formula, symmetry, case, functional, remark, result
amorphous InGaZnO4 of low density (5.53 g/cm³), -, "O atom (bonded to 1 In, 2 Ga and 1 Zn; 3.46 Å from the defect) at an O vacancy holding two H (charge +2; as one H on metal and a hydroxyl; the missing O was bonded to 1 In and 2 Ga; nearest metals Ga at 1.7 Å, In at 2.2 Å, Ga at 2.5 Å, Zn at 3.0 Å and Ga at 3.5 Å)", DFT-r2SCAN, such values missed their lab check; a learned potential made the glass, ¹⁷O quadrupolar coupling constant C_Q 2.27 MHz; asymmetry ηQ of the quadrupole coupling tensor 0.33
"V_O filled by two H in amorphous In-Ga-Zn-O, In:Ga:Zn = 10:1:1", -, average over sites, HISS + transition-state theory with r2SCAN prefactors, a learned potential made the glass; not checked against measurements; a larger cell would probably lower r2SCAN's barrier at most sites, log10 of the lowest-barrier reaction rate (per second) from two H on metals to H2 at 100 °C in charge state 0 -5.7; log10 of the lowest-barrier reaction rate (per second) from two H on metals to H2 at 250 °C in charge state 0 -0.2; log10 of the lowest-barrier reaction rate (per second) from two H on metals to H2 at 400 °C in charge state 0 2.9
a stack of amorphous Al2O3 between TaN(001) electrodes, -, interface 1, DFT-HSE06, one small model of the interface; this method failed its lab check on electron barriers, p-type Schottky barrier height (Fermi level to oxide VBM) 4.77 eV
bixbyite In2O3, Ia-3, "chlorine interstitial defect (Cl_i), in the energetically most favorable arrangement on its migration route", DFT-PBEsol, not checked against measurements, "relaxation volume ΔV_rel of the -1 charge state, Fermi energy at the valence band edge 21.8 Å³; relaxation volume of the defect with charge -1, electron chemical potential at the CBM 16.5 Å³"
bare anatase TiO2(101), -, "ordered monolayer of the thiol C11H22S (R-SH → RS* + H*, R = undec-10-enyl, H* on a surface anion), 2.58 molecules per nm², 1 per cell", r2SCAN+rVV10 on rev-vdW-DF2 geometries, "not checked against measurements; protons moved, so the layer isn't quite the equation's product", SAM formation energy per molecule vs the unfunctionalized surface and gas-phase precursor (negative if exothermic) -1.71 eV
gaseous LuI, -, name: lutetium monoiodide, binary-encounter-Bethe (BEB) theory on Hartree-Fock orbitals with an ωB97M-V threshold, not checked against measurements; Hartree-Fock's electronic state may differ from DFT's, total cross section for ionization by electron impact at 50 eV 10.7 Å²; total cross section for ionization by electron impact at 70 eV 10.4 Å²; total cross section for ionization by electron impact at 100 eV 9.49 Å²; total cross section for ionization by electron impact at 200 eV 7.12 Å²; total cross section for ionization by electron impact at 500 eV 4.25 Å²; total cross section for ionization by electron impact at 1000 eV 2.70 Å²
reaction H2* → 2 H* on Si-terminated tetragonal MoSi2(112) precovered with 3.2 CH per nm², -, surface cell area 1.24 nm², rev-vdW-DF2, the surface itself rearranges, breaking H–H bond length in the transition state 0.93 Å; TS imaginary mode frequency with a frozen slab (absolute value) 679 cm-1; Bader charge on the adsorbate in the transition state (net) -0.23 e; ΔZPE‡ (forward) -0.03 eV
orthorhombic Hf0.5Zr0.5O2(100) on amorphous SiO2, -, "interstitial H (charge -1; 4.1 Å into the orthorhombic Hf0.5Zr0.5O2 from the interface; nearest its centre are H at 0.0 Å, Hf at 2.0 Å and O at 2.1 Å) in a stack", PBEsol on HSE06 geometries, atoms' shifts narrowly missed their lab check; one small model of the interface; the alloy is an ordered stand-in, "defect-induced O 1s core-level binding energy shift (initial-state approximation, single atom at 2.3 Å from the defect centre, highest-valued of 3 groups there) -0.02 eV; change in initial-state O 1s binding energy caused by the defect at one atom 2.7 Å from its centre -0.01 eV; initial-state O 1s core-electron binding energy shift (ΔCEBE) induced by the defect on one atom lying 2.8 Å from its centre, the lower in value of 2 classes at that radius -0.11 eV; defect-induced chemical shift of the oxygen 1s binding energy (initial state, one atom, higher-valued of 2 environments at 2.8 Å from the defect centre) 0.02 eV; change in initial-state Zr 3d binding energy caused by the defect at one atom 2.9 Å from its centre -0.12 eV; change in initial-state Zr 3d binding energy caused by the defect at one atom 3.0 Å from its centre -0.10 eV"
CCN* → CN* + C* on Al/Ir-terminated IrAl(110), -, -, optB88-vdW//rev-vdW-DF2, not checked against measurements, ΔE_rxn (species adsorbed separately) 0.05 eV
Al3Sc, Pm-3m, rhenium at the aluminum position (Re_Al), DFT-PBEsol, not checked against measurements, "relative formation energy of Re (most stable site = 0) under extreme Al-rich conditions, at which a native defect forms at no energy cost 0.63 eV; relative formation energy of Re (most stable site = 0) under extreme Sc-rich conditions, at which a native defect forms at no energy cost 0.00 eV; defect formation energy relative to the lowest-energy Re site, with chemical potentials halfway between their extremes 0.00 eV"
(101) face of alpha-cristobalite SiO2 carrying 4.9 hydroxyls per square nanometre as single silanols, -, "C atom (in C8H19HfN2; bonded to 3 H and C; one of 4 alike) of the adsorbed product of the step O-Hf(NEt2)3* → O-Hf(NEt2)(NEtCHMe)* + HNEt2 (earlier: Hf(NEt2)4 binds at O-H and loses NEt2 as HNEt2), at a coverage of 0.61/nm²", r2SCAN ΔSCF on r2SCAN+rVV10 geometries, not checked against measurements; the product may have lower forms, core-level C 1s binding-energy shift (relative to C bonded to 3 H and C in gaseous Hf(NEt2)4) -0.13 eV; initial-state part of the C 1s shift (relative to C bonded to 3 H and C in gaseous Hf(NEt2)4) 0.15 eV; final-state (screening) part of the C 1s shift (relative to C bonded to 3 H and C in gaseous Hf(NEt2)4) -0.28 eV
clean InP(110) slab, -, "etch step NF3(g) → F (on 1 In) + NF2 (on 1 P) (NF3 breaking its N-F bond), 1.47 nm² surface cell", RPBE//r2SCAN+rVV10, not checked against measurements, activation barrier relative to the adsorbed state 0.19 eV; apparent activation barrier relative to the separated reactants 0.36 eV; reverse activation energy 1.86 eV; max_(i<j) (Ej − Ei) along the reaction path 0.36 eV
dissociation of adsorbed MoN(CO)2 into adsorbed Mo(CO)2 and N on Mo/N-terminated β-Mo2N(001), -, -, r2SCAN+rVV10//rev-vdW-DF2, "the same calculation in rev-vdW-DF2 missed its lab check; the barrier may be far too high, as the path may not begin at the reactant's lowest pose", activation energy from the adsorbed reactant 0.88 eV
amorphous Al2O3 with 7.2 F per nm², -, "surface O atom (bonded to 2 Al, and to Hf of the adsorbate; 1.7 Å below the adsorbate-free surface's top heavy atom) beside reacted HfCl4 (split into Cl3Hf (on F and O) and Cl (on Al)), coverage 0.90 per nm²", HSE06 ΔSCF on r2SCAN+rVV10 geometries, "its lab check passed, but had no case like this; one small patch, and a learned potential made the glass; the surface is metastable, as it has a lower form; other products may be lower", binding energy Eb of the oxygen 1s level with respect to the vacuum level of the surface without adsorbates (calibrated to one measured line) 537.95 eV; binding energy offset of the oxygen 1s photoemission peak from the substrate's own peak 0.23 eV
face-centered cubic Au, -, "gold-vacancy-assisted migration of gold-site silver, path: the lowest for long-range travel", DFT-r2SCAN, a rival form or path lies close; the same calculation in PBEsol missed its lab check, "lowest principal component of the activation elastic dipole tensor, transition state minus the orientation average of the ground state (positive if the crystal expands) 0.6 eV; middle principal value of the elastic dipole difference between the transition state and the orientational average of the ground state, positive for expansion 2.0 eV; max. principal value of the migration dipole tensor, transition state minus orientational average of the ground state (> 0 for expansion) 5.9 eV"
gas-phase ion-pair formation e⁻ + CF3CF=CHF → CF3CFCF⁺ (rearranged) + H⁻ + e⁻, -, "parent molecule: (Z)-1,2,3,3,3-pentafluoropropene", r2SCAN-D4//ωB97X-D3(BJ), not checked against measurements, 0 K thermochemical threshold energy 11.33 eV
(0001) surface of β-Si3N4 terminated by OH (6.0 nm⁻²) and NH (6.0 nm⁻²), -, "etch step (*N)2(*NH)Si(OH) + HF(g) → (*N)(*NH)SiF(OH) + *NH (HF breaking the Si-N back bond (to *N), with a neighbouring group of the surface as the proton's relay), 1.50 nm² surface cell", r2SCAN+rVV10, "the surface is metastable, as it has a lower form; charges from the smooth valence density", "Σq_Bader (gas-derived atoms, products adsorbed) -0.20 e"
H2O adsorbed on bare Ti(0001), -, "coverage 0.84 per nm², intact", rev-vdW-DF2, "the same calculation in r2SCAN+rVV10 missed its lab check; the program warned about an electronic state; at best metastable, as a reacted form is lower in r2SCAN+rVV10", "adsorption energy, defined as E(adsorbate/surface) − E(surface) − E(free adsorbate) -0.92 eV"
"Gd,Ti-codoped polar orthorhombic (Pca2_1) HfO2 with Gd on 6.25% and Ti on 3.12% of the cation sites and compensating vacancies on 1.56% of the O sites", -, "σ = 0, Hf29Gd2TiO63 SQS (one configuration), monodomain, direction 1 = longest axis, direction 3 = +P defined from the fluorite structure", DFT-r2SCAN, not checked against measurements, piezoelectric coefficient e33 -1.20 C m⁻²; piezoelectric coefficient e31 -2.01 C m⁻²; piezoelectric coefficient e32 -1.44 C m⁻²; piezoelectric coefficient e15 -0.26 C m⁻²; piezoelectric coefficient e24 0.66 C m⁻²
gaseous AlH(NEt2)⁻, -, "singlet, anion of: (diethylamido)hydridoaluminium", ωB97X-D3(BJ), -, distance from the aluminum centre to a ligand hydrogen atom 1.706 Å; internuclear separation R(Al–N) 1.869 Å; bond angle ∠(H–Al–N) 95 deg
wurtzite ZnO with Mg on 33.3% of the cation sites, -, "(0001) film at +3% biaxial strain, one quasi-random Zn32Mg16O48 cell", DFT-r2SCAN, not checked against measurements, "κ⊥ (static, perpendicular to c, fixed strain) 7.81; low-frequency dielectric constant for E ∥ c, clamped cell 9.55"
gaseous LaCl2(NEtMe), -, name: dichloro(ethylmethylamido)lanthanum, ωB97X-D3(BJ), -, distance from the lanthanum centre to a ligand chlorine atom 2.630 Å; internuclear separation R(La–N) 2.248 Å; θ_Cl-La-Cl 123 deg; smallest angle between La–Cl and La–N bonds at the same La atom 115 deg; maximum Cl-La-N angle 122 deg
oxygen interstitial close to the amorphous SiO2/amorphous InGaZnO4 interface, -, "interface 2, depth 3.0 Å into a-InGaZnO4, CN(In) = 1 and CN(O) = 1 for charge +1, CN(In) = 3 for charge -2", DFT-HSE06, one site in one model; includes a wider rearrangement of the stack; not converged with the cell's size; its depth differs with its charge; this method missed its lab check, effective correlation energy U_eff at charge state -1 -1.63 eV
amorphous In-Ga-O with In:Ga = 1:1, -, "O atom (bonded to 1 In and 2 Ga at 1.81 to 2.10 Å), melt-quench model no. 3, without defects", LAK on r2SCAN geometries, "such values missed their lab check; a learned potential made the glass; the sign means little, as η is near 1", ¹⁷O quadrupolar coupling constant C_Q 2.94 MHz